Sr3Ca3SnSi2 (P-62c, hexagonal); rSCAN (remark: doubtful: it includes the strain energy of another functional's geometry); mixing enthalpy with respect to P-62m SrCaSn and P-62m SrCaSi 10.71 meV/atom